DFT-r2SCAN gives La₂In₃Ge₂ (space group C2/m) an occupation n_5d per La atom of 2.3, a La 5d-band center vs. EF (occupied states) of -2.15 eV, an occupation n_4f per La atom of 0.1, a La 4f-band center vs. EF (occupied states) of -1.54 eV, an occupation n_5s per In atom of 1.2 and an In 5s-band center vs. EF (occupied states) of -5.11 eV.
DFT-r2SCAN gives VNi₆Ir (space group Amm2) an occupation n_3d per V atom of 3.9, a V 3d-band center vs. EF (occupied states) of -2.71 eV, an occupation n_3d per Ni atom of 8.8, a Ni 3d-band center vs. EF (occupied states) of -2.25 eV, an occupation n_5d per Ir atom of 8.0 and an Ir 5d-band center vs. EF (occupied states) of -3.79 eV.